{"formula": "HfSnPtSe6", "sg": "Cm", "xc": "r2SCAN+D3(BJ)", "remark": "without LO-TO splitting", "highest zone-center phonon frequency [cm-1]": 244}
{"formula": "orthorhombic ordered Ga0.8Al0.2P0.8Sb0.2", "sg": "Imm2, No. 44", "xc": "DFT-PBEsol", "remark": "without LO-TO splitting", "highest zone-center phonon frequency [cm-1]": 431}
{"formula": "orthorhombic Cu2HgGeS2Te2", "sg": "Fmm2, No. 42", "case": "(010)-plane biaxial strain: +1.6%, cell clamped out of plane", "xc": "PET-OMat-S (machine-learned potential)", "remark": "without LO-TO splitting", "highest zone-center phonon frequency [cm-1]": 281}
{"formula": "Pt2IrGe", "sg": "Fmmm", "xc": "DFT-PBEsol", "remark": "without LO-TO splitting", "highest zone-center phonon frequency [cm-1]": 271}